{"formula": "hexagonal Zr₃CN₂", "sg": "P6̄m2, No. 187", "case": "P_C center, 1 in 6", "xc": "DFT-PBEsol", "DOS within ~0.4 eV of EF [states/eV per atom]": 0.277}
{"formula": "trigonal Hf₆N₂O", "sg": "P3̄1m, No. 162", "case": "P_N center, 1 in 6", "xc": "vdW-DF3-opt1", "DOS within ~0.4 eV of EF [states/eV per atom]": 0.635}
{"formula": "hexagonal CaZnSn", "sg": "P6₃mc, No. 186", "case": "Sb_Sn center, 1 in 8", "xc": "DFT-PBEsol", "DOS within ~0.4 eV of EF [states/eV per atom]": 0.240}
{"formula": "triclinic Pd₂BiO₄", "sg": "P1̄, No. 2", "case": "Pb_Bi center, 1 in 4", "xc": "hybrid DFT (HSE06)", "remark": "doubtful: a missing or small moment may come from starting with too little spin, or none", "DOS within ~0.4 eV of EF [states/eV per atom]": 0.088}
{"formula": "rhombohedral Y₂Ir₃Ga", "sg": "R3̄m, No. 166", "case": "Al_Ga center, 1 in 4", "xc": "DFT-PBEsol", "DOS within ~0.4 eV of EF [states/eV per atom]": 0.636}
{"formula": "tetragonal MgGa₆Al", "sg": "P4/mmm, No. 123", "case": "Sn_Ga center (next to 8 Ga and 4 Mg), 4.17% Sn", "xc": "DFT (LDA)", "DOS within ~0.4 eV of EF [states/eV per atom]": 0.373}
{"formula": "A15 Nb3Si", "sg": "Pm-3n", "case": "Cu substituting for Nb, 1 in 24", "xc": "r²SCAN+rVV10+SOC", "DOS within ~0.4 eV of EF [states/eV per atom]": 0.823}
{"formula": "monoclinic Ti₅AlSb₂", "sg": "C2/c, No. 15", "case": "Ti_Al[0] center, 32-atom cell", "xc": "DFT-PBEsol", "DOS within ~0.4 eV of EF [states/eV per atom]": 1.058}
{"formula": "trigonal Ga₂Al₄N₃As₃", "sg": "P3m1, No. 156", "case": "Se_As center (next to 1 Al and 3 Ga), 1 in 9", "xc": "DFT-PBEsol", "DOS within ~0.4 eV of EF [states/eV per atom]": 0.138}
{"formula": "A15 trimolybdenum silicide", "sg": "Pm3̄n, No. 223", "case": "vanadium on the silicon site, 1 in 8", "xc": "HSE12s", "DOS within ~0.4 eV of EF [states/eV per atom]": 0.446}
{"formula": "trigonal YScCu", "sg": "P31m, No. 157", "case": "Vac_Y[0] center, 27-atom cell", "xc": "hybrid DFT (HSE06)", "DOS within ~0.4 eV of EF [states/eV per atom]": 0.625}
{"formula": "tetragonal ZrV₂Ga₄", "sg": "I4/mmm, No. 139", "xc": "rev-vdW-DF2", "DOS within ~0.4 eV of EF [states/eV per atom]": 0.487}
{"formula": "tetragonal Pd₃NiSe₄", "sg": "P4₂/m, No. 84", "xc": "DFT (r2SCAN)", "remark": "doubtful: the average over energy may be far from the value at the Fermi level itself, and can even change the other way", "DOS within ~0.4 eV of EF [states/eV per atom]": 0.542}
{"formula": "tetragonal TiAl₂", "sg": "I4₁/amd, No. 141", "case": "Mn_Al center (next to 6 Al and 6 Ti), 12.5% Mn", "xc": "DFT (LDA)", "DOS within ~0.4 eV of EF [states/eV per atom]": 0.639, "spin polarization around the Fermi energy [%]": -3.94, "M_tot per cell [μB]": 1.435, "max. atomic spin moment ms [μB]": 1.658}
{"formula": "orthorhombic La₂Pd₃AgP₄", "sg": "C222, No. 21", "case": "Pt_Pd center (4-fold site), 1 in 9", "xc": "hybrid DFT (HSE06)", "DOS within ~0.4 eV of EF [states/eV per atom]": 0.261}
{"formula": "cubic Nb₃Te", "sg": "Pm3̄n, No. 223", "xc": "optB86b-vdW", "DOS within ~0.4 eV of EF [states/eV per atom]": 0.526}
{"formula": "cubic HfTiZn₂", "sg": "Fm3̄m, No. 225", "xc": "HSEsol", "DOS within ~0.4 eV of EF [states/eV per atom]": 0.351}
{"formula": "orthorhombic Zr₃S", "sg": "Cmcm, No. 63", "case": "Cl_S center, 1 in 6", "xc": "DFT-PBEsol", "DOS within ~0.4 eV of EF [states/eV per atom]": 0.739}
{"formula": "B2 TiRu", "case": "Nb_Ru center, 1 in 16", "xc": "DFT (r2SCAN)", "DOS within ~0.4 eV of EF [states/eV per atom]": 0.413}
{"formula": "tetragonal ZrTiN₂", "sg": "P4mm, No. 99", "case": "Mo_Zr center (site 4 of 4), 25% Mo", "xc": "rMS-RPBEl", "DOS within ~0.4 eV of EF [states/eV per atom]": 0.478}
{"formula": "tetragonal ScTiPd₆", "sg": "P4/mmm, No. 123", "case": "Au_Pd center (next to 8 Pd and 4 Ti), 1 in 24", "xc": "BEEF-vdW", "remark": "doubtful", "DOS within ~0.4 eV of EF [states/eV per atom]": 0.417}
{"formula": "tetragonal CaCoNiGe₂", "sg": "I4̄m2, No. 119", "xc": "DFT-PBEsol", "DOS within ~0.4 eV of EF [states/eV per atom]": 0.650, "spin polarization around the Fermi energy [%]": 2.39, "max. atomic spin moment ms [μB]": 0.506}
{"formula": "rhombohedral ZrTaC₂", "sg": "R3̄m, No. 166", "case": "Bᵢ[0] center, 32-atom cell", "xc": "r²SCAN+SOC", "DOS within ~0.4 eV of EF [states/eV per atom]": 0.262}
{"formula": "tetragonal Nb₃Rh", "sg": "P4/mmm, No. 123", "xc": "HISS", "DOS within ~0.4 eV of EF [states/eV per atom]": 0.592}
{"formula": "Sn3SiGe4", "sg": "Pmm2", "xc": "hybrid DFT (HSE06)", "DOS within ~0.4 eV of EF [states/eV per atom]": 0.035}
{"formula": "monoclinic In₅Sn₂", "sg": "C2/m, No. 12", "xc": "DFT-PBEsol", "DOS within ~0.4 eV of EF [states/eV per atom]": 0.483}
{"formula": "Sn2Si5C2Ge5", "sg": "P1", "case": "neutral Ge-on-Si antisite (site 3 of 5), 28-atom cell", "xc": "HISS", "DOS within ~0.4 eV of EF [states/eV per atom]": 0.073}
{"formula": "Au7Ag2", "sg": "P-31m", "xc": "N12", "remark": "doubtful", "DOS within ~0.4 eV of EF [states/eV per atom]": 0.325}
{"formula": "alpha-elemental tin", "case": "Ir_Sn center, 1 in 32", "xc": "r²SCAN+SOC", "DOS within ~0.4 eV of EF [states/eV per atom]": 0.210}
{"formula": "monoclinic W₃Si₅C₈", "sg": "Cm, No. 8", "xc": "DFT-PBEsol", "DOS within ~0.4 eV of EF [states/eV per atom]": 0.236}
{"formula": "β1-trinickel silicide", "xc": "r²SCAN+rVV10", "DOS within ~0.4 eV of EF [states/eV per atom]": 0.597}
{"formula": "monoclinic Sc₃Co₈Cu", "sg": "Cm, No. 8", "case": "Fe_Co center (site 2 of 4), 1 in 24", "xc": "DFT-PBEsol", "DOS within ~0.4 eV of EF [states/eV per atom]": 1.180, "spin polarization around the Fermi energy [%]": -46.52, "M_tot per cell [μB]": 25.34, "max. atomic spin moment ms [μB]": 2.111}